r²SCAN run on AlPd6Ba2B (R-3m, rhombohedral) finished: number of electrons in occupied 2p states per B atom = 2.5, boron 2p band centre (filled states only, Fermi level at zero) = -3.99 eV
r²SCAN run on Sn2AgPtBa (P4/nmm, tetragonal) finished: number of electrons in occupied 5s states per Sn atom = 1.6, tin 5s band centre (filled states only, Fermi level at zero) = -7.34 eV, number of electrons in occupied 5p states per Sn atom = 3.1, tin 5p band centre (filled states only, Fermi level at zero) = -2.57 eV
r²SCAN run on TmB2C2 (P4/mbm, tetragonal) finished: maximum ρλ over the transport axes = 15.5 ×10⁻¹⁶ Ω m²
r²SCAN run on Pd4NaP2 (Cmmm, orthorhombic) finished: E_form = -0.55 eV/atom
r²SCAN run on CaAuIn3 (P21/m) finished: interband imaginary permittivity ε″ at 3 eV = 13, interband imaginary permittivity ε″ at 5 eV = 3.2
r²SCAN run on OsNi3Ce2Si4 (P-4m2, tetragonal) finished: net magnetization = 0.00 μB/atom
r2SCAN+U+rVV10 shifted to the HSE06 gap run on V3OF11 (Pc, monoclinic) finished: index of refraction for c-polarized light (589 nm) = 1.74, index of refraction along b at a wavelength of 589 nm = 1.74, index of refraction for 589 nm light polarized perpendicular to the bc-plane = 1.89
r2SCAN+rVV10 run on SrHfCl6 (R-3) finished: effective mass of electrons in the (001) plane = 2.9 mₑ, electron effective mass along [001] = 3.9 mₑ